DFT results

Within r2SCAN, harmonic, MgZrGe (Pnma) (element: Ge) is found to have a square root of the one-axis MSD of germanium atoms at 298 K calculated with the r²SCAN functional of 0.076 Å.
zirconium monogermanide (ZrGe) (Cmcm) (element: Ge) was studied in r2SCAN, harmonic, where its square root of the one-axis MSD of germanium atoms at 298 K calculated with the r²SCAN functional equals 0.07 Å.